DFT results

compound & symmetry & case & functional & result \\
\hline
SiC & Cmmm & - & r²SCAN+D3(BJ) & longest distance from C to its first shell of neighbours 1.370 Å \\
C2INO & P-1 & at 4 GPa & HSE06+D3 & longest distance from C to its first shell of neighbours 1.198 Å; change in volume -26.54 % \\
C3IN & P21/m & at 3 GPa & HSE06+D3 & longest distance from C to its first shell of neighbours 1.350 Å; change in volume -22.09 % \\
CH2ClF & P21 & at 4 GPa & HSE06+D3 & longest distance from C to its first shell of neighbours 1.084 Å; change in volume -23.36 % \\
Ag2CO3 & P21/m & at 5 GPa & r2SCAN & longest distance from C to its first shell of neighbours 1.296 Å; change in volume -7.687 % \\
Rb2CuAuC4 & Pmmm & at 0.5 GPa & HSE06 & longest distance from C to its first shell of neighbours 1.240 Å; change in volume -3.182 % \\
AgCNS & Pnnm & -0.75% biaxial strain in the (001) plane & HSE06 & longest distance from C to its first shell of neighbours 1.158 Å; strain normal to the (001) plane 0.524 % \\
Mg2C3 & C2/m & +3.6% uniaxial strain along [001] & HSE06 & longest distance from C to its first shell of neighbours 1.321 Å; mean transverse strain -1.170 % \\